Crystal	Symmetry	Case	Theory	Remark	Result
amorphous InZnO_x (In/Zn = 5/1)	-	Zn atom (neighbours O at 1.94, 2.03 and 2.07 Å; H at 1.72 and 1.77 Å; nearest metal Zn at 2.82 Å; 1.72 Å from the defect) at an O vacancy holding two H (charge +1; as two H on metals; the missing O was bonded to 4 In and 1 Zn; nearest metals Zn at 1.9 Å, In at 2.4 Å, In at 2.6 Å, In at 2.8 Å and In at 2.8 Å)	LAK on r2SCAN geometries	a learned potential made the glass; the structure isn't a minimum in HSE06; this form is never the stable one in HSE06	net s spin on the atom (in its PAW sphere) -0.014 electrons; net p spin on the atom (in its PAW sphere) -0.009 electrons; net d spin on the atom (in its PAW sphere) 0.076 electrons
O-site N dopant in amorphous InGaZnO (In/Ga/Zn = 5/1/3)	-	on the oxygen site formerly bound to zinc at 1.99 and 2.12 Å and to indium at 2.08 and 2.19 Å	DD-PBE0	a learned potential made the glass; not checked against measurements, and a related check on crystals missed; a single hole may be bound too weakly; one site in one model; may include the glass's own relaxation	effective correlation energy U -0.16 eV
monoclinic ZrO2(-111) ALD starting surface with 4.5 bridging hydroxyls (OH) per nm²	-	reaction OH* + CF3COOH → O2CCF3* + H2O (surface group's replacement), periodic surface cell, 1.33 nm²	ωB97M-V//r2SCAN+rVV10	not checked against measurements; a barrierless path may exist; a higher saddle may lie on the way; a lower path may exist; the product isn't quite the equation's; the saddle covers only a later part of the step	activation barrier (from the start of the path) 0.04 eV; transition-state energy (relative to the separated reactants) -1.75 eV; reverse barrier (from the adsorbed products) 0.25 eV; overall barrier (largest rise from any state to a later one, desorption included) 0.99 eV
bcc Ta	-	structure optimized with r2SCAN	PBEsol + Boltzmann transport with a constant mean free path	the same calculation in r2SCAN missed its lab check	ordinary weak-field Hall coefficient at 295 K (negative if electron-like) 0.932 ×10⁻¹⁰ m³/C
isolated system of one neutral lutetium atom and one neutral iridium atom	-	lowest state found, a positive value means Ir is the positive end of the dipole	scalar-relativistic r2SCAN	-	dipole moment (1 Å apart) -3.91 D; dipole moment (1.1 Å apart) -3.70 D; dipole moment (1.2 Å apart) -3.23 D; dipole moment (1.3 Å apart) -2.78 D; dipole moment (1.4 Å apart) -2.58 D; dipole moment (1.5 Å apart) -2.65 D
slab model of the orthorhombic Pca21 HfO2 (100) surface (free-standing, 6 cation layers)	-	polar axis along c, each face with 1 extra O in peroxide form per 25 Å² surface cell	one-shot HSE06 on r2SCAN+rVV10 orbitals and geometries	not checked against measurements; the k-mesh can miss a band edge	electron affinity (from the bulk band edge, mean of both faces) 2.33 eV
bare TiO2 anatase (001)	-	etch step HBr(g) → Br (on 1 Ti) + H (on 1 O) (HBr splitting its H-Br bond, starting over Ti and O), 1.28 nm^2 surface supercell	r2SCAN+rVV10	not checked against measurements	reaction energy (from the separated reactants to the product) -2.28 eV
cyclo-CH2CH2CH2CH2CH2CH2 adsorbed on Ru(10-11)	-	-	r2SCAN+rVV10//rev-vdW-DF2	the same calculation in rev-vdW-DF2 missed its lab check	adsorption energy (negative if bound) -0.89 eV; formation energy (against CH4(g) and H2(g)) 3.45 eV
a-SiO2 surface with an areal OH density of 4.1 × 10¹⁴ cm⁻²	-	reaction O-H* + SiH3(NiPr2) → O-SiH2(NiPr2)* + H2 (first ligand exchange), slab area 1.45 nm² per cell	r2SCAN+rVV10	one patch of a glass that a learned potential made	highest occupied level of the slab (before the step, relative to vacuum) -8.14 eV; lowest unoccupied level of the slab (before the step, relative to vacuum) -1.94 eV; change in the cell's outward dipole (at the transition state, from the surface before the step) 0.26 e Å
Si(111) capped by a monolayer of H, one on each topmost Si	-	etch step (*Si)2Si(OH)2 + H2O(g) + H2O(g) → (*Si)Si(OH)3 + *SiH + H2O(g) (H2O breaking the Si-Si back bond, with a second H2O as the proton's relay; once the site has reacted with 1 H2O), 1.15 nm^2 surface supercell	HSE06-D3(BJ)//r2SCAN+rVV10 with a CCSD(T) cluster correction	r2SCAN+rVV10 missed its lab check on barriers; a higher saddle may lie on the way; other bonds change too	activation barrier (from an intermediate) 1.95 eV; transition-state energy (relative to the separated reactants) 0.72 eV; reverse barrier (from an intermediate) 1.77 eV
LuSi	Cmcm	Lu vacancy	RPBE + transition-state theory with r2SCAN vibrations	the same calculation in r2SCAN missed its lab check on diffusion in compounds	log10 of the defect's own diffusion coefficient in cm²/s at 300 °C (along b) -24.2
antipolar Pbca phase of ZrO2 with Y and Ta substituted on 6.25% and 6.25% of the cation sites, respectively	-	0 GPa, Zr28Y2Ta2O64 quasirandom supercell, single configuration	PBEsol	not checked against measurements	shortest edge of the pseudocubic cell 5.030 Å; middle edge of the pseudocubic cell 5.079 Å; longest edge of the pseudocubic cell 5.250 Å
the gas-phase dissociative ionization e⁻ + MoO2Cl(OMe) → MoOCl(OMe) + O⁺ + 2 e⁻	-	-	CCSD(T)//ωB97X-D3(BJ)	not checked against measurements; a large triples correction	thermochemical threshold energy at 0 K 19.93 eV
GaN (wurtzite), Ca content 8.33% and Hf content 8.33% of cation sites	-	(0001) layer biaxially strained by -2%, one Ga40Ca4Hf4N48 quasirandom cell, no configurational averaging	r2SCAN+rVV10	-	mean Bader charge of Ga 1.65 e; mean Bader charge of Ca 1.44 e; mean Bader charge of Hf 2.33 e; mean Bader charge of N -1.69 e
GaN (wurtzite), Lu content 33.3% of cation sites	-	(0001) monodomain film, in-plane biaxial strain -1%, a single quasi-random Ga32Lu16N48 configuration	PBEsol	the same calculation in r2SCAN+rVV10 missed its lab check	piezoelectric constant d33,f of a clamped film (along its normal) 6.04 pm/V
rocksalt YSe	Fm-3m, cubic	structure optimized with r2SCAN	HSE06 + Boltzmann transport with a constant relaxation time	the same calculation in r2SCAN missed its lab check on Hall coefficients for a constant mean free path; the lattice has imaginary phonons at 295 K in one or more functionals	ordinary weak-field Hall coefficient at 295 K (negative if electron-like) -2.39 ×10⁻¹⁰ m³/C